Calculated properties

compound	symmetry	system	theory	result
rhombohedral In2ScYN4	R-3m, No. 166	-3% uniaxial strain parallel to [11-20]	PBEsol	lowest zone-centre optic mode frequency (negative when imaginary) 79.46 cm^-1; ε∞ (isotropic average) 8.952; mean long-wavelength refractive index 2.992
monoclinic TiWCN	P2/m, No. 10	-	PET-OMat-S (machine-learned potential)	lowest zone-centre optic mode frequency (negative when imaginary) 125.4 cm^-1